Calculated properties

According to HSE, Cd5 S1 Se4(100) surface (#82) (19.1 Å thin film) has a surface energy γ of 0.62 J/m².

At the r2SCAN+rVV10 level, Fe2 Pt3(100) surface (#43) (9.2 Å thin film) (remark: doubtful: it includes the strain energy of another functional's geometry) shows a surface energy γ of 1.88 J/m².

According to DFT-LDA, Au1 Ca1 Ga1 In1(110) surface (#36) (12.5 Å thin film) (remark: doubtful: it includes the strain energy of another functional's geometry) has a surface energy γ of 1.21 J/m².

According to r²SCAN, anti-B-sesquioxide-type trimagnesium dinitride(100) surface (15.3 Å thin film) has a surface energy γ of 1.59 J/m².

According to r2SCAN+rVV10, Co1 H6 K1 Rb2(110) surface (#225) (11.7 Å thin film) (remark: doubtful: it includes the strain energy of another functional's geometry) has a surface energy γ of 0.53 J/m².

At the N12 level, Pt2 Sn1 Y2(100) surface (#127) (3.8 Å thin film) (remark: doubtful: it includes the strain energy of another functional's geometry) shows a surface energy γ of 1.46 J/m².

At the r²SCAN level, In2 Mg1 Rh3(110) surface (#123) (4.5 Å thin film) shows a surface energy γ of 1.52 J/m².

At the PBEsol+SOC level, the (110) surface of TiNbMnRu (F-43m) (4.3 Å film) (remark: doubtful: it includes the strain energy of another functional's geometry) shows a surface energy γ of 2.78 J/m².

At the GGA-PBEsol level, As1 Bi2 Se1(11-20) surface (#166) (10.2 Å thin film) shows a surface energy γ of 0.39 J/m².

According to GGA-PBEsol, Ba1 Sn2 Te3(010) surface (#2) (7.0 Å thin film) has a surface energy γ of 0.46 J/m².

At the r2SCAN+SOC level, Ga1 Hf4 N2 Sn1(11-20) surface (#187) (8.0 Å thin film) (remark: doubtful: it includes the strain energy of another functional's geometry) shows a surface energy γ of 1.74 J/m².

According to HSE, the (110) surface of CoPt5 (P4/mmm) (7.7 Å film) (remark: doubtful: it includes the strain energy of another functional's geometry) has a surface energy γ of 1.97 J/m².

According to HSE, Cu6 Mg1 Zn6(10-11) surface (#191) (11.4 Å thin film) (remark: doubtful: it includes the strain energy of another functional's geometry) has a surface energy γ of 1.22 J/m².

At the N12 level, Au2 Cu1 Ni3 Sn6(10-10) surface (#162) (6.1 Å thin film) (remark: doubtful: it includes the strain energy of another functional's geometry) shows a surface energy γ of 0.91 J/m².

According to r²SCAN, Pt1 S1 Sn1(100) surface (#29) (9.2 Å thin film) has a surface energy γ of 1.07 J/m².

According to r²SCAN, Mg1 Pb3 S2 Se2(10-10) surface (#166) (5.9 Å thin film) has a surface energy γ of 0.43 J/m².

At the GGA-PBEsol level, the (11-20) surface of In4GaAsSb4 (R3m) (9.0 Å film) shows a surface energy γ of 0.43 J/m².

At the HISS level, Au5 Ba1(10-10) surface (#191) (8.0 Å thin film) (remark: doubtful: it includes the strain energy of another functional's geometry) shows a surface energy γ of 0.96 J/m².

At the GGA-PBEsol level, the (010) surface of ScInGa2N4 (C2/m) (7.8 Å film) shows a surface energy γ of 2.03 J/m².

According to mBEEF, the (11-20) surface of Pt2NiSi4 (R-3m) (9.4 Å film) (remark: doubtful: it includes the strain energy of another functional's geometry) has a surface energy γ of 1.35 J/m².

At the PET-OMat-S (machine-learned potential) level, the (101) surface of MoFe4 (I4/mmm) (8.4 Å film) shows a surface energy γ of 2.78 J/m².

According to r²SCAN, the (11-20) surface of Ba2H3I (P-3m1) (11.1 Å film) has a surface energy γ of 0.41 J/m².

At the r²SCAN level, Rb2 Se5 V1(001) surface (#5) (14.8 Å thin film) (remark: not the ground state) shows a surface energy γ of 0.23 J/m².

At the r2SCAN+SOC level, Nb3 Ta2 Zr1(110) surface (#123) (4.7 Å thin film) (remark: doubtful: it includes the strain energy of another functional's geometry) shows a surface energy γ of 2.13 J/m².